Calculated properties

crystal	space group	system	theory	remark	result
orthorhombic SrCuO$_{2}$	-	-	BLYP	-	density of states within about 0.4 eV of the Fermi energy 0.163 states/eV per atom
1T-TiSe2	P-3m1	Lu substituting for Ti, 25% Lu	GGA-PBEsol	-	density of states within about 0.4 eV of the Fermi energy 0.295 states/eV per atom
Mg$_{4}$PdAl	-	(100)-oriented slab, about 10 Å thick, with Ag for the outermost Mg	GGA-PBEsol	-	mean nearest-neighbor separation 2.636 angstrom; separation of the outermost nuclei along the surface normal 7.500 angstrom; nearest-neighbour distance from a substitution site to the rest of the slab 2.590 angstrom
NaCl-type ThGe	-	Si substitutional on Ge (Si$_{Ge}$), 1 in 16	GGA-PBEsol	-	substitutional energy 0.32 eV
NiPd3Si4	I4mm	-	GGA-PBEsol	-	B$_{0}$ 177 GPa
NaLiZnSe2	C2/m	(110) surface, 11.4 Å film	HSE	-	E$_{vac}$ − E$_{VBM}$ 5.71 eV
(001)-oriented Nb$_{4}$Au surface	No. 12	21.7 Å film	HSE	doubtful: it includes the strain energy of another functional's geometry	surface energy γ 2.27 J/m2
Y$_{4}$SiAs$_{2}$Se	No. 119	Sb substitutional on As (Sb$_{As}$) (site 2 of 2), 1 in 8	DFT-LDA	-	density of states within about 0.4 eV of the Fermi energy 0.200 states/eV per atom
(001)-oriented cadmium metagermanate surface	No. 15	10.5 Å film	GGA-PBEsol	-	calculated E$_{g}$ 1.37 eV
LaScO4	Cm	-	HSE	-	optical transition energy (median) 9.972 eV
YZrGe	I4/mmm	(001) surface, 7.9 Å film	r²SCAN	-	mean nearest-neighbor separation 2.966 angstrom; slab thickness between the outermost nuclei 5.510 angstrom; minimum distance between any two atoms 2.937 angstrom
(100)-oriented Sn$_{2}$Ge$_{3}$C surface	No. 44	9.7 Å film	PBEsol+D3	-	density of states within about 0.2 eV of the Fermi energy 0.264 states/eV per atom